{"formula": "Rb2PbBr2I2", "sg": "I4/mmm, no. 139", "xc": "HSEsol", "calculated band gap [eV]": 2.60}
{"formula": "Hf2NbVO8F2", "sg": "Cm, no. 8", "xc": "AM05", "remark": "doubtful: it includes the strain energy of another functional's geometry", "formation energy [eV per atom]": -3.09}
{"formula": "NbCoNiAl", "sg": "P42/mmc", "xc": "DFT (r2SCAN)", "remark": "doubtful", "magnetic moment [μB per atom]": 0.36}
{"formula": "CoAu2In2", "sg": "P-3m1, no. 164", "xc": "DFT (r2SCAN)", "volume [Å³ per atom]": 19.9}
{"formula": "SrCl2", "sg": "P63/mmc", "xc": "r2SCAN+D3(BJ)", "calculated smallest direct gap [eV]": 4.327, "lab value": "SrCl2 (Fm-3m): band gap = 7.5 eV"}
{"formula": "Ba3PbO5", "sg": "P-43m, no. 215", "xc": "hybrid DFT (HSE06)", "density [g/cm³]": 6.090, "mean distance to the nearest neighbour [Å]": 2.347, "lattice constant a [Å]": 5.755, "mean distance from the Pb site to its 4 nearest neighbours [Å]": 2.045}
{"formula": "YTaN2O", "sg": "Pmc21, no. 26", "case": "under 20 GPa", "xc": "DFT-PBEsol", "hole mass (harmonic mean over directions) [m_e]": 0.618}
{"formula": "SrBiFeNbO6", "sg": "R3, no. 146", "xc": "TASK", "magnetic moment [μB per atom]": 0.40}